Simulation summary

compound; symmetry; case; functional; remark; ²⁷Al principal hyperfine constant Aii (smallest in magnitude) [MHz]; intermediate-magnitude principal value of the ²⁷Al hyperfine tensor [MHz]; largest-magnitude principal value of the ²⁷Al hyperfine tensor [MHz]
wurtzite AlN; P63mc; Ru on Al's site, charge 0, spin 1/2, about C1 symmetry, nucleus: Al with 4 N at 1.84 to 1.89 Å, 3.21 Å from the atom with the most spin; hybrid DFT (HSE06); the isotropic part lacks core polarization; 15.2; 15.8; 20.0
hexagonal GeO2; -; Al atom occupying a Ge lattice site (AlGe), charge +1, spin 1, about C2 symmetry, nucleus: Al with 4 O at 1.68 to 1.84 Å, part of the defect, 1.84 Å from the atom with the most spin; hybrid DFT (HSE06); the isotropic part lacks core polarization; -23.7; -24.3; -26.4
α-Al2O3; R-3c; Cr on Al's site, charge -1, spin 2, about C1 symmetry, nucleus: Al with 6 O at 1.85 to 1.99 Å, 3.47 Å from the atom with the most spin; hybrid DFT (HSE06); the isotropic part lacks core polarization; 2.11; 2.22; 3.87
HfZrO4; Pc; Al on Zr's site next to Y on Hf's site, polar orthorhombic phase, Hf and Zr in alternate (001) planes, charge -1, spin 1/2, about C1 symmetry, nucleus: Al with 6 O at 1.92 to 2.01 Å, part of the defect, 1.92 Å from the atom with the most spin; hybrid DFT (HSE06); "this charge is never the stable one; the isotropic part lacks core polarization"; -24.2; -27.3; -27.6